formula; case; method; remark; contact hyperfine parameter for O-17 [MHz]; smallest-magnitude principal component of the oxygen-17 hyperfine interaction [MHz]; principal ¹⁷O HFCC (middle in magnitude) [MHz]; oxygen-17 principal hyperfine parameter A of largest magnitude [MHz]
amorphous InGaZnO4 of low density (5.53 g/cm³); "O atom (neighbours Ga at 1.80 Å (which has 4 O), Zn at 1.98 Å (4 O), In at 2.06 Å (3 O); 1.76 Å from the defect) at an O vacancy (charge +1; the missing O was bonded to 3 In and 1 Ga; nearest metals Ga at 2.2 Å, In at 2.3 Å, In at 2.4 Å, In at 2.8 Å and In at 3.0 Å)"; r2SCAN; "not checked against measurements; a learned potential made the glass; this form is never the stable one in HSE06"; -31.6; -19.0; -19.3; -56.5
amorphous indium gallium zinc oxide with an atomic ratio of In:Ga:Zn = 2:1:2; "O atom (neighbours Ga at 1.81 Å (which has 5 O), Ga at 1.83 Å (3 O), Zn at 2.04 Å (5 O); 2.73 Å from the defect) at an O vacancy (charge +1; the missing O was bonded to 1 In and 2 Ga; nearest metals Ga at 1.6 Å, Ga at 2.0 Å, In at 2.5 Å, Zn at 3.4 Å and Zn at 3.5 Å)"; LAK on r2SCAN geometries; "not checked against measurements; a learned potential made the glass; the structure isn't a minimum in HSE06; it may ionize in a larger cell; this form is never the stable one in HSE06"; -51.7; -41.1; -41.4; -72.6
amorphous Ga₂O₃ (a-Ga₂O₃); "O atom (neighbours Ga at 1.86 Å (which has 4 O), Ga at 1.95 Å (5 O), Ga at 2.15 Å (5 O); 2.62 Å from the defect) at an O vacancy holding one H (charge 0; as H on metal; the missing O was bonded to 3 Ga; nearest metals Ga at 1.2 Å, Ga at 1.8 Å, Ga at 2.5 Å, Ga at 3.1 Å and Ga at 3.2 Å)"; HSE06 on r2SCAN geometries; "not checked against measurements; a learned potential made the glass; this form is never the stable one in HSE06"; -46.7; -31.9; -32.3; -75.8
amorphous indium gallium zinc oxide with an atomic ratio of In:Ga:Zn = 1:3:2; "O atom (neighbours Ga at 1.85 Å (which has 4 O), Ga at 1.86 Å (3 O), In at 2.15 Å (5 O); 3.1 Å from the defect) at an O vacancy holding one H (charge 0; as H on metal; the missing O was bonded to 3 Ga; nearest metals Ga at 1.7 Å, Ga at 2.0 Å, Ga at 2.1 Å, Ga at 3.4 Å and Ga at 3.6 Å)"; HSE06 on r2SCAN geometries; "not checked against measurements; a learned potential made the glass; this form is never the stable one in HSE06"; -62.0; -40.0; -40.0; -105